Computed values

Fe3InC in Pm-3m, No. 221 by SevenNet-l3i5 (machine-learned potential) -> longitudinal speed of sound in a polycrystal 6.221 km/s, transverse speed of sound in a polycrystal 2.500 km/s, elastic Debye temperature 373.1 K
Ru3Al2Si in P-3m1 by PBEsol -> longitudinal speed of sound in a polycrystal 7.031 km/s, transverse speed of sound in a polycrystal 3.900 km/s, elastic Debye temperature 553.0 K
ordered Zn0.5Cd0.5Al2O4 in F-43m, No. 216 by PBE -> longitudinal speed of sound in a polycrystal 7.760 km/s, transverse speed of sound in a polycrystal 4.081 km/s, elastic Debye temperature 623.5 K
Al2InGa3N6 in C2/m by r2SCAN+D3(BJ) -> longitudinal speed of sound in a polycrystal 8.143 km/s, transverse speed of sound in a polycrystal 4.742 km/s, elastic Debye temperature 739.5 K
ordered AlAs0.75P0.25 in P-43m, No. 215 by GFN1-xTB (tight binding) -> longitudinal speed of sound in a polycrystal 5.581 km/s, transverse speed of sound in a polycrystal 2.949 km/s, elastic Debye temperature 352.7 K
Pt in Fm-3m by r2SCAN -> longitudinal speed of sound in a polycrystal 4.038 km/s, transverse speed of sound in a polycrystal 1.576 km/s, elastic Debye temperature 214.2 K; vs measured: longitudinal speed of sound 4.075 km/s (298 K), transverse speed of sound 1730 m/s, or 1.73 km/s (293 K), Debye temperature 225 K (average value)
Al4AsP3 in P-43m by MACE-MPA-0 (machine-learned potential) -> longitudinal speed of sound in a polycrystal 7.524 km/s, transverse speed of sound in a polycrystal 4.004 km/s, elastic Debye temperature 480.6 K
aluminium antimonide in F-43m, No. 216 by PET-OMAD-S (machine-learned potential) -> longitudinal speed of sound in a polycrystal 4.521 km/s, transverse speed of sound in a polycrystal 2.632 km/s, elastic Debye temperature 282.5 K; vs measured: longitudinal speed of sound 4.91 km/s, transverse speed of sound 2.84 km/s, Debye temperature 292 K